First-principles data

Co substituting for W next to O substituting for Se in free-standing single-layer 2H-WSe2 / HSE06 hybrid DFT (remark: such sites, shapes and spins missed their lab check) / distance from the Co atom to its nearest neighbour, O (charge 0) 2.17 Å / Bader charge of the Co atom (charge 0) 0.85 e / distance from the O atom to its nearest neighbour, W (charge 0) 1.98 Å / Bader charge of the O atom (charge 0) -1.15 e / net spin moment (charge -1) 4 μB / distance from the Co atom to its nearest neighbour, O (charge -1) 2.20 Å
alpha-Ga2O3, Co atom occupying a Ga lattice site / r2SCAN meta-GGA (remark: this charge state isn't settled) / distance from the Co atom to its nearest neighbour, O (charge +3) 1.79 Å / displacement of the Co atom from the lattice site (charge +3) 0.14 Å
ZnInGaO4 [R3m], Co atom occupying an In lattice site / DD-RSH-CAM (remark: this charge state isn't settled) / distance from the Co atom to its nearest neighbour, O (charge +4) 1.86 Å / displacement of the Co atom from the lattice site (charge +4) 0.29 Å / distance from the Co atom to its nearest neighbour, O (charge +1) 1.92 Å / displacement of the Co atom from the lattice site (charge +1) 0.24 Å / distance from the Co atom to its nearest neighbour, O (charge 0) 2.05 Å / displacement of the Co atom from the lattice site (charge 0) 0.01 Å
ZrSiO4 [I41/amd], Co on Si's site / HSE06 hybrid DFT (remark: this charge state isn't settled) / distance from the Co atom to its nearest neighbour, O (charge +3) 1.74 Å / displacement of the Co atom from the lattice site (charge +3) 1.70 Å / distance from the Co atom to its nearest neighbour, O (charge 0) 1.74 Å / displacement of the Co atom from the lattice site (charge 0) 0.00 Å / distance from the Co atom to its nearest neighbour, O (charge -1) 1.80 Å / displacement of the Co atom from the lattice site (charge -1) 0.00 Å